DFT results

According to ωB97M(2)//PBE0-D3(BJ), the gas-phase reaction Y(OiPr)3 → Y(OH)(OiPr)2 + propene (remark: not checked against measurements) has an enthalpy of activation at 298 K (one step) of 279.3 kJ mol⁻¹.

According to rev-vdW-DF2//PBE0-D3(BJ), the gas-phase reaction MoOI2 → MoI2 + O (remark: not checked against measurements) has a ΔH_rxn at 298 K of 717.6 kJ mol⁻¹.